Within r2SCAN, cubic TaMn2 (No. 227) is found to have an elastic shear modulus of 102 GPa, an E of 245 GPa, a Poisson's ratio of 0.20, a ρ of 11.7 g cm⁻³, a bulk modulus of 137 GPa and a universal anisotropy of 0.01.
Within r2SCAN, Li2PdIn (F-43m) is found to have an elastic shear modulus of 21.7 GPa, an E of 58.7 GPa, a Poisson's ratio of 0.35, a ρ of 6.08 g cm⁻³, a bulk modulus of 65.8 GPa and a universal anisotropy of 4.0.
orthorhombic MgV4O10 (No. 38) was studied in HSE06, where its highest V on-site moment magnitude within atom-centered spheres equals 0.70 μ_B.
monoclinic Mn3O5F (No. 12) was studied in r2SCAN+U, where its μ_F equals 0.04 μ_B.
Fr2SnSeS2 (C2/m) was studied in r2SCAN+rVV10, where its formation energy relative to the convex hull equals 0.0 meV per atom, its ρ equals 5.12 g cm⁻³ and its formation energy E_f calculated with spin–orbit coupling (SOC) equals -1.103 eV per atom.
Within r2SCAN, orthorhombic YOsH5 (No. 63) is found to have an elastic modulus c44 of 35.4 GPa, an elastic modulus c55 of 43.4 GPa and an elastic modulus c66 of 46.4 GPa.
Within r2SCAN shifted to the HSE06 gap, tetragonal Tl2BaTa2O7 (No. 139) is found to have a photon energy hν at the 1 per micron onset of direct absorption of 4.28 eV, a calculated onset–gap separation (E_onset − E_gap) of 1.28 eV, a photon energy hν at the 10 per micron onset of direct absorption of 4.32 eV, an α_direct at λ = 589 nm of 0.00 per μm and an ideal PCE at 0.5 μm absorber thickness (direct transitions only) of 0.0 %.
Within r2SCAN, Ti5Zn3 (P4/mmm) is found to have a dip position in the reflection spectrum of 390 nm and a dip reflectivity R_dip of 45 %.